Computed values

[PBE] TaNbC2 [P-6m2], -0.8% biaxial strain in the (0001) plane: lowest zone-centre optic mode frequency (negative when imaginary) = 203.1 cm-1
[r2SCAN+D3(BJ)] LaAlPb [I41md]: calculated band gap = 0.0 eV
[WC] ordered Cs₀.₅Li₀.₅Cl₀.₅Br₀.₅ [R3m, No. 160]: calculated band gap = 4.1 eV
[LDA] Ba3Sn2 [P43212], +1% uniaxial strain along [001] (remark: doubtful: the k-points may have missed a band edge, or a crossing of bands): calculated band gap = 0.5 eV